reaction Ru(CH3)Cp(CO)2* + O* → Ru(CH2)Cp(CO)2* + OH* on Ru(0001) precovered with 10.1 O per nm², in-plane cell area 1.59 nm² by harmonic transition-state theory on r2SCAN+rVV10//rev-vdW-DF2 (remark: the same calculation in rev-vdW-DF2 missed its lab check on clean surfaces' barriers; the barrier may be too high, as the path starts above the reactants' lowest state; may be too fast, as any rise to the separated fragments isn't counted) → log10 of the forward rate constant in site⁻¹ s⁻¹ at 200 °C and unit coverages -7.0, log10 of the forward rate constant in site⁻¹ s⁻¹ at 300 °C and unit coverages -3.1, log10 of the forward rate constant in site⁻¹ s⁻¹ at 400 °C and unit coverages -0.4
reaction Rh(acac)(cod)* → Rh(cyclo[CH2CH2CHCHCH2CHCHCH])(acac)* + H* on Rh(111) precovered with 7.6 O per nm², 1.57 nm² cell, acac: acetylacetonate, cod: 1,5-cyclooctadiene by harmonic transition-state theory on RPBE//rev-vdW-DF2 (remark: the layer rearranges into a higher form than its reference, and a lower one may exist; the layer has a lower arrangement that the search missed; the search may have missed a lower arrangement of the layer; may be too fast, as any rise to the separated fragments isn't counted; the reactant is unbound in this method, so this means little) → log10 of the forward rate constant in s⁻¹ at 200 °C -11.4, log10 of the forward rate constant in s⁻¹ at 300 °C -7.2, log10 of the forward rate constant in s⁻¹ at 400 °C -4.2
the reaction (CH3)2NNH2* → N(CH3)2* + NH2* on Ir(111) precovered with 2.5 Me-amd per nm², 1.61 nm² cell, Me-amd: N,N'-dimethylacetamidinate by harmonic transition-state theory on RPBE//rev-vdW-DF2 (remark: may be too fast, as any rise to the separated fragments isn't counted; the reactant is unbound in this method, so this means little) → log10 of the forward rate constant in s⁻¹ at 200 °C 7.8, log10 of the forward rate constant in s⁻¹ at 300 °C 8.7, log10 of the forward rate constant in s⁻¹ at 400 °C 9.3
reaction Mo(CH2CHCH2)Cp(CO)2* → MoCp(CO)2* + CH2CHCH2* on Mo(110) precovered with 4.6 NH per nm², in-plane cell area 1.75 nm² by harmonic transition-state theory on RPBE//rev-vdW-DF2 (remark: the barrier may be too high, as the path starts above the reactants' lowest state; the saddle has no imaginary mode on a rigid slab; may be too fast, as any rise to the separated fragments isn't counted) → log10 of the forward rate constant in s⁻¹ at 200 °C 7.8, log10 of the forward rate constant in s⁻¹ at 300 °C 8.6, log10 of the forward rate constant in s⁻¹ at 400 °C 9.2, log10 γ (reaction probability per gas-phase collision with the surface, no blocking by the layer, 300 °C) 0.0